Calculated properties

* orthorhombic BeCd₃Te₂Se₂ (Cmm2): LDA (VWN) (remark: doubtful: it includes the strain energy of another functional's geometry) energy of mixing from BeCd3Se4 and BeCd3Te4 in the P-43m structure 17.18 meV/atom